{"compound": "Al6P3AsSb2", "space_group": "P3m1, no. 156", "system": "+0.5% axial strain in the [0001] direction", "method": "PET-MAD-S 1.6 (machine-learned potential)", "elastic strain energy [meV/atom]": 0.231, "uniaxial stress (+ tensile, − compressive) [GPa]": 0.641}
{"compound": "Fr6S2IBr", "space_group": "P-6m2, no. 187", "method": "DFT-PBEsol", "electron band mass [m0]": 0.28}
{"compound": "lithium hafnium chloride", "space_group": "R-3, no. 148", "system": "-3% axial strain in the [11-20] direction", "method": "PET-OMat-S+D3(BJ) (machine-learned potential)", "wavenumber of the lowest-lying optical phonon at the Brillouin zone centre (negative if imaginary) [cm⁻¹]": 88.33}
{"compound": "RbLi2F3", "space_group": "Immm", "method": "DD-r2SCANH+SOC", "calculated energy band gap [eV]": 13.19}
{"compound": "Al3NbO7", "space_group": "Cmcm, no. 63", "method": "r2SCAN+D3(BJ)-ATM", "mean atomic volume [Å3/atom]": 12.3}
{"compound": "ZnTiIrGa", "space_group": "F-43m", "method": "DFT-PBEsol", "remark": "doubtful: the cell is unstable against strain in DFT", "stiffness matrix element C11 [GPa]": 169.3, "stiffness matrix element C12 [GPa]": 193.3, "stiffness matrix element C44 [GPa]": 99.36}
{"compound": "ScAgSSe", "space_group": "Cm, no. 8", "method": "DFT-r2SCAN", "mean atomic volume [Å3/atom]": 20.8}
{"compound": "ordered CsBr0.75I0.25", "space_group": "Cmmm, no. 65", "method": "r2SCAN+D3(BJ)-ATM", "remark": "doubtful: it includes the strain energy of another functional's geometry", "enthalpy of formation [eV/atom]": -2.11}